{"formula": "Ca4NAsTe", "sg": "Cmcm", "xc": "DFT (PBEsol)", "E_f [eV/atom]": -1.30}
{"formula": "Nb2Ti2GeSi", "sg": "P4mm", "xc": "DFT (r2SCAN)", "E_f [eV/atom]": -0.61}